orthorhombic Mg2CdAs2 (magnesium cadmium arsenide) (Fdd2), (1 0 0) face
functional: r²SCAN+rVV10
ionization energy: 5.14 eV